{"formula": "Ti3Si", "sg": "I4/mmm", "xc": "GGA-PBEsol", "enthalpy of formation [eV per atom]": -0.48}
{"formula": "trigonal InAl2PAs2", "sg": "No. 156", "xc": "HSE", "remark": "doubtful: it includes the strain energy of another functional's geometry", "enthalpy of formation [eV per atom]": -0.53}
{"formula": "monoclinic AlBP2", "sg": "No. 8", "xc": "RPA@r2SCAN", "enthalpy of formation [eV per atom]": -0.38}
{"formula": "K2In2SiGe3O12", "sg": "P1", "xc": "r²SCAN", "enthalpy of formation [eV per atom]": -2.09}
{"formula": "monoclinic Zr2NbCN", "sg": "No. 5", "xc": "r2SCAN+SOC", "enthalpy of formation [eV per atom]": -1.11}
{"formula": "hexagonal Ti3RuAl3Sn2", "sg": "No. 189", "xc": "GGA-PBEsol", "enthalpy of formation [eV per atom]": -0.35}
{"formula": "Cd2SbI", "sg": "I-42d", "xc": "r2SCAN+SOC", "enthalpy of formation [eV per atom]": -0.38}
{"formula": "hexagonal Ru5Pt3", "sg": "No. 187", "xc": "PET-OMAD-S (machine-learned potential)", "enthalpy of formation [eV per atom]": 0.02}